Simulation summary

HgMo₃S₆ in P6₃22, no. 182; r2SCAN+rVV10; density: 4.85 g/cm³; cohesive energy: 4.54 eV/atom
MgTaVCoIr2Sb3 in Cm; r2SCAN; density: 10.55 g/cm³; energy above competing phases: 14 meV/atom; cohesive energy: 5.05 eV/atom
AuSbTe in C2/c, no. 15; r2SCAN+rVV10; density: 9.02 g/cm³; energy above competing phases: -35 meV/atom; cohesive energy: 3.12 eV/atom
K₂LiSi₄As₅Te₂ in Cmc2₁, no. 36; r2SCAN; density: 3.63 g/cm³; energy above competing phases: 89 meV/atom; cohesive energy: 3.34 eV/atom
Mo₂Ge in I4/mcm, no. 140; r2SCAN; density: 9.57 g/cm³; energy above competing phases: 201 meV/atom; cohesive energy: 5.00 eV/atom; states at Fermi level: 0.82 per eV per atom
SmOs4B4 in P42/n; r2SCAN; density: 13.89 g/cm³; energy above competing phases: -27 meV/atom; states at Fermi level: 0.73 per eV per atom
KBaHfTaO₆ in F-43m, no. 216; r2SCAN; density: 7.66 g/cm³; energy above competing phases: -12 meV/atom; cohesive energy: 6.73 eV/atom
MgCoGe in P4/nmm, no. 129; r2SCAN; density: 5.69 g/cm³; energy above competing phases: -1 meV/atom; cohesive energy: 3.65 eV/atom; states at Fermi level: 0.41 per eV per atom
Cs3InV2O8 in P-3m1; r2SCAN; density: 4.81 g/cm³; energy above competing phases: 8 meV/atom; cohesive energy: 5.00 eV/atom
Ru4OsGa5Al5 in I4; r2SCAN; density: 8.65 g/cm³; cohesive energy: 4.91 eV/atom; states at Fermi level: 0.037 per eV per atom
Sr₂Te₇O₁₆ in P1, no. 1; r2SCAN; density: 5.11 g/cm³; energy above competing phases: 63 meV/atom; cohesive energy: 4.03 eV/atom
InSnTe₂ in P4/mmm, no. 123; r2SCAN+rVV10; density: 6.61 g/cm³; energy above competing phases: 38 meV/atom; cohesive energy: 3.10 eV/atom; states at Fermi level: 0.44 per eV per atom
K₃C₄S in P3m1, no. 156; r2SCAN+rVV10; density: 1.70 g/cm³; energy above competing phases: 27 meV/atom; cohesive energy: 5.06 eV/atom; states at Fermi level: 0.18 per eV per atom
ordered Mg₀.₅Hg₀.₁₂₅Cd₀.₂₅Zn₀.₁₂₅Sb₂ in P1, no. 1; r2SCAN+rVV10; density: 5.08 g/cm³; energy above competing phases: 62 meV/atom; cohesive energy: 2.47 eV/atom
ScMgB4 in P6/mmm; r2SCAN; density: 3.17 g/cm³; energy above competing phases: 7 meV/atom; cohesive energy: 5.61 eV/atom; states at Fermi level: 0.15 per eV per atom
GeSi2N2 in Cmc21; r2SCAN; density: 3.65 g/cm³; energy above competing phases: 192 meV/atom; cohesive energy: 5.26 eV/atom
HfOS in Pnma, no. 62; r2SCAN+rVV10; density: 7.84 g/cm³; energy above competing phases: 120 meV/atom; cohesive energy: 6.94 eV/atom
Eu3Ag2In9 in Immm; r2SCAN; density: 7.93 g/cm³; energy above competing phases: -2 meV/atom; cohesive energy: 2.87 eV/atom; states at Fermi level: 0.29 per eV per atom
KSbS₂ in Cc, no. 9; r2SCAN+rVV10; density: 3.14 g/cm³; energy above competing phases: 27 meV/atom; cohesive energy: 3.31 eV/atom; vs expt.: KSbS2 (C2/c): density = 3.19 g/cm³ (direct density measurement)
Y₃Te₄ in R-3m, no. 166; r2SCAN+rVV10; density: 5.63 g/cm³; energy above competing phases: 100 meV/atom; cohesive energy: 4.87 eV/atom; states at Fermi level: 0.26 per eV per atom
wurtzite CdSe in P6₃mc, no. 186; r2SCAN+rVV10; density: 5.59 g/cm³; energy above competing phases: -379 meV/atom; cohesive energy: 2.73 eV/atom; vs expt.: density = 5.6738 g/cm³ (wurtzite, 298 K, X-ray density), cohesive energy = 484 kJ/mol (heats of formation)
HfTa₄WN₆ in P3, no. 143; r2SCAN; density: 14.24 g/cm³; energy above competing phases: 108 meV/atom; cohesive energy: 7.47 eV/atom; states at Fermi level: 0.08 per eV per atom
Mg2IrAg in Fm-3m; r2SCAN; density: 9.04 g/cm³; energy above competing phases: 16 meV/atom; cohesive energy: 3.65 eV/atom; states at Fermi level: 0.33 per eV per atom
Zr₉S₂ in P2₁/c, no. 14; r2SCAN; density: 6.48 g/cm³; energy above competing phases: 77 meV/atom; cohesive energy: 5.80 eV/atom; states at Fermi level: 0.99 per eV per atom
Co₃RhSn₃Ge₃Te₆ in R3, no. 146; r2SCAN; density: 7.37 g/cm³; energy above competing phases: 27 meV/atom; cohesive energy: 3.65 eV/atom
NF₃·3HF in P1, no. 1; r2SCAN+rVV10; density: 2.03 g/cm³; energy above competing phases: 28 meV/atom; cohesive energy: 2.92 eV/atom
HfNbONS₂ in P2₁, no. 4; r2SCAN+rVV10; density: 6.88 g/cm³; energy above competing phases: 66 meV/atom; cohesive energy: 6.48 eV/atom
Ni(ClO₄)Cl in C2/c, no. 15; r2SCAN+U; density: 3.17 g/cm³; energy above competing phases: 84 meV/atom
Si3O6Se in Cm; r2SCAN+rVV10; density: 2.20 g/cm³; energy above competing phases: 85 meV/atom; cohesive energy: 6.09 eV/atom
HgTe in Pa-3, no. 205; r2SCAN+rVV10; density: 8.70 g/cm³; energy above competing phases: 43 meV/atom; cohesive energy: 1.74 eV/atom; states at Fermi level: 0.01 per eV per atom; vs expt.: HgTe (F-43m): cohesive energy = 1.6 eV per atom (298 K); HgTe (zincblende, F-43m): density = 8.08 g/cm³
Ba₂TiNbO₆ in Fm-3m, no. 225; r2SCAN; density: 6.40 g/cm³; energy above competing phases: -3 meV/atom; cohesive energy: 6.49 eV/atom; states at Fermi level: 0.23 per eV per atom
Mn₃FeSi₄ in R3, no. 146; r2SCAN; density: 5.96 g/cm³; energy above competing phases: 21 meV/atom; cohesive energy: 4.44 eV/atom; states at Fermi level: 0.29 per eV per atom